* LiScI4 (space group No. 12), 2D form, thickness 1 layer: HSE06+D3 mean nearest-neighbour distance 2.882 Å, z_max − z_min of the atomic positions 3.415 Å, lattice parameter along the a axis 4.168 Å, b lattice parameter 7.248 Å
* Au2CuZn4(0001) slab (space group No. 166), film 6.8 angstroms in thickness: r²SCAN mean nearest-neighbour distance 2.532 Å, z_max − z_min of the slab's atomic positions 4.907 Å, shortest interatomic distance 2.453 Å
* Mn2AlO6 (space group P-31m), (10-10) surface, 4.1 Å film: r²SCAN mean nearest-neighbour distance 1.786 Å, z_max − z_min of the slab's atomic positions 2.891 Å, shortest interatomic distance 1.760 Å
* K2VBr6(001) slab (space group No. 12), film 11.8 angstroms in thickness: HSE mean nearest-neighbour distance 2.670 Å, z_max − z_min of the slab's atomic positions 9.546 Å, shortest interatomic distance 2.389 Å
* Zr2Ti3Ni2(110) slab (space group No. 12), film 14.3 angstroms in thickness: r²SCAN mean nearest-neighbour distance 2.461 Å, z_max − z_min of the slab's atomic positions 12.89 Å, shortest interatomic distance 2.350 Å
* Nb2RhAu2(010) slab (space group No. 71), film 8.0 angstroms in thickness: r²SCAN mean nearest-neighbour distance 2.738 Å, z_max − z_min of the slab's atomic positions 6.182 Å, shortest interatomic distance 2.651 Å
* ordered Mg0.5Cd0.5S(010) slab (space group No. 26), film 21.1 angstroms in thickness: HSE mean nearest-neighbour distance 2.457 Å, z_max − z_min of the slab's atomic positions 19.05 Å, shortest interatomic distance 2.400 Å
* Ni4Zn(10-11) slab (space group No. 166), film 8.6 angstroms in thickness: r²SCAN mean nearest-neighbour distance 2.401 Å, z_max − z_min of the slab's atomic positions 7.562 Å, shortest interatomic distance 2.359 Å
* Ti5Ru4Rh (space group P4/mmm), (110) surface, 6.5 Å film: r²SCAN mean nearest-neighbour distance 2.591 Å, z_max − z_min of the slab's atomic positions 4.414 Å, shortest interatomic distance 2.520 Å
* Ra2CaWO6(110) slab (space group No. 225), film 9.0 angstroms in thickness: r²SCAN mean nearest-neighbour distance 2.143 Å, z_max − z_min of the slab's atomic positions 8.552 Å, shortest interatomic distance 1.814 Å
* ordered RuGe0.2Si0.8(110) slab (space group No. 123), film 6.2 angstroms in thickness: r²SCAN mean nearest-neighbour distance 2.479 Å, z_max − z_min of the slab's atomic positions 4.774 Å, shortest interatomic distance 2.447 Å
* CTa2, (11-20) film, about 8 Å thick, with Nb for the outermost Ta: GGA-PBEsol mean nearest-neighbour distance 2.111 Å, z_max − z_min of the atomic positions 6.054 Å, nearest-neighbor distance between a substituted site and the rest of the film 2.073 Å
* NiCuAl3, (11-20) slab, roughly 8 Å in thickness, outermost Al sites occupied by In: GGA-PBEsol mean nearest-neighbour distance 2.447 Å, z_max − z_min of the atomic positions 7.953 Å, nearest-neighbor distance between a substituted site and the rest of the film 2.546 Å
* Al3PAs2 (space group Imm2), (010) surface, 17.9 Å film: r²SCAN mean nearest-neighbour distance 2.393 Å, z_max − z_min of the slab's atomic positions 16.29 Å, shortest interatomic distance 2.337 Å
* ScTi2Sb (space group Cmcm), (110) surface, 7.8 Å film: r²SCAN mean nearest-neighbour distance 2.819 Å, z_max − z_min of the slab's atomic positions 6.926 Å, shortest interatomic distance 2.734 Å
* AgAsO3 (space group R-3), (11-20) surface, 9.8 Å film: GGA-PBEsol mean nearest-neighbour distance 1.881 Å, z_max − z_min of the slab's atomic positions 10.07 Å, shortest interatomic distance 1.673 Å
* TiW2NbO8(010) slab (space group No. 44), film 6.9 angstroms in thickness: r²SCAN mean nearest-neighbour distance 1.918 Å, z_max − z_min of the slab's atomic positions 7.069 Å, shortest interatomic distance 1.805 Å
* MgAu2AgAl2 (space group P-3m1), (10-10) surface, 7.8 Å film: r²SCAN mean nearest-neighbour distance 2.611 Å, z_max − z_min of the slab's atomic positions 6.054 Å, shortest interatomic distance 2.570 Å
* Nb2PdAl3(10-10) slab (space group No. 194), film 9.0 angstroms in thickness: r²SCAN mean nearest-neighbour distance 2.601 Å, z_max − z_min of the slab's atomic positions 7.766 Å, shortest interatomic distance 2.429 Å
* MgRuO4 (space group P2/c), (001) surface, 7.6 Å film: r²SCAN mean nearest-neighbour distance 1.835 Å, z_max − z_min of the slab's atomic positions 6.734 Å, shortest interatomic distance 1.755 Å
* Nb3Mo2Ru(010) slab (space group No. 65), film 6.7 angstroms in thickness: r²SCAN mean nearest-neighbour distance 2.697 Å, z_max − z_min of the slab's atomic positions 4.436 Å, shortest interatomic distance 2.635 Å
* PdNi, (001) slab, film thickness ~9 Å, {311}-oriented with respect to the parent cubic axes, Co in place of the outermost Pd: GGA-PBEsol mean nearest-neighbour distance 2.384 Å, z_max − z_min of the atomic positions 6.353 Å, nearest-neighbor distance between a substituted site and the rest of the film 2.335 Å
* BaPdP(11-20) slab (space group No. 194), film 4.2 angstroms in thickness: r²SCAN mean nearest-neighbour distance 2.593 Å, z_max − z_min of the slab's atomic positions 2.346 Å, shortest interatomic distance 2.224 Å
* Sn2PtS6 (space group C2/m), sheet, 1 layer: r2SCAN+D3(BJ) mean nearest-neighbour distance 2.463 Å, z_max − z_min of the atomic positions 2.980 Å, lattice parameter along the a axis 3.617 Å, b lattice parameter 18.69 Å